Computed values

Cl6CsK2Na3 (space group C2/m) by r²SCAN+rVV10 => mean Bader effective charge QB of Cs 0.83 e, mean Bader effective charge QB of K 0.85 e, mean Bader effective charge QB of Na 0.89 e, mean Bader effective charge QB of Cl -0.86 e
ClH12N7P2 (space group P-1) by r²SCAN+rVV10 => mean Bader effective charge QB of P 3.68 e, mean Bader effective charge QB of N -1.73 e, mean Bader effective charge QB of H 0.46 e, mean Bader effective charge QB of Cl -0.78 e
FeGaIrRu (space group F-43m) by r²SCAN => mean Bader effective charge QB of Fe 0.77 e, mean Bader effective charge QB of Ru -0.38 e, mean Bader effective charge QB of Ir -1.05 e, mean Bader effective charge QB of Ga 0.65 e
F8Rb2Xe (space group Imm2) by r²SCAN => mean Bader effective charge QB of Rb 0.93 e, mean Bader effective charge QB of Xe 3.19 e, mean Bader effective charge QB of F -0.63 e
MoS4Te2W2 (space group P-6m2) by r²SCAN+rVV10 => mean Bader effective charge QB of W 1.49 e, mean Bader effective charge QB of Mo 0.58 e, mean Bader effective charge QB of Te -0.27 e, mean Bader effective charge QB of S -0.76 e
OPmSbZn (space group P4/nmm) by r²SCAN => mean Bader effective charge QB of Pm 2.06 e, mean Bader effective charge QB of Zn 0.36 e, mean Bader effective charge QB of Sb -1.01 e, mean Bader effective charge QB of O -1.40 e
Sr2GeSbAs (space group P21/m) by r²SCAN+rVV10 => mean Bader effective charge QB of Sr 1.42 e, mean Bader effective charge QB of Ge -0.32 e, mean Bader effective charge QB of Sb -1.02 e, mean Bader effective charge QB of As -1.49 e
Ir4Sr3Zn4 (space group I-43m) by r²SCAN => mean Bader effective charge QB of Sr 1.37 e, mean Bader effective charge QB of Ir -1.03 e, mean Bader effective charge QB of Zn 0.00 e
Ca3AgAu2 (space group Cmmm) by r²SCAN => mean Bader effective charge QB of Ca 1.37 e, mean Bader effective charge QB of Ag -1.11 e, mean Bader effective charge QB of Au -1.50 e
Br4FeNa (space group Pnma) by r²SCAN+U+rVV10 => mean Bader effective charge QB of Na 0.89 e, mean Bader effective charge QB of Fe 1.41 e, mean Bader effective charge QB of Br -0.58 e
Br12Pr7Si (space group R-3) by r²SCAN+rVV10 => mean Bader effective charge QB of Pr 1.63 e, mean Bader effective charge QB of Si -2.29 e, mean Bader effective charge QB of Br -0.76 e
FePd3Pt4 (space group C2/m) by r²SCAN => mean Bader effective charge QB of Fe 0.89 e, mean Bader effective charge QB of Pd 0.02 e, mean Bader effective charge QB of Pt -0.23 e
CaRu4B4 (space group P42/nmc) by r²SCAN => mean Bader effective charge QB of Ca 1.39 e, mean Bader effective charge QB of Ru -0.13 e, mean Bader effective charge QB of B -0.22 e
CIrRu2Y (space group P4/mmm) by r²SCAN => mean Bader effective charge QB of Y 1.70 e, mean Bader effective charge QB of Ru -0.12 e, mean Bader effective charge QB of Ir -0.48 e, mean Bader effective charge QB of C -0.99 e
WMo3Fe8 (space group R3m) by r²SCAN => mean Bader effective charge QB of W 0.18 e, mean Bader effective charge QB of Mo 0.34 e, mean Bader effective charge QB of Fe -0.15 e
Hf2Ta3Si4 (space group P21/c) by r²SCAN => mean Bader effective charge QB of Hf 1.48 e, mean Bader effective charge QB of Ta 0.78 e, mean Bader effective charge QB of Si -1.33 e